First-principles data

Hf2PSe in R3m, (11-20) surface plane, d_slab = 3.6 Å by DFT (PBEsol) -> surface energy 1.31 J/m²